When the Tc_Zr defect in monoclinic ZrO2 in P21/c (charge 0, spin 3/2, about C1 symmetry, nucleus: Tc with 6 O at 1.94 to 2.16 Å, part of the defect and with the most spin) is calculated with PBEsol on HSE06 geometries (remark: not checked against measurements), the CQ(⁹⁹Tc) is -10.0 MHz.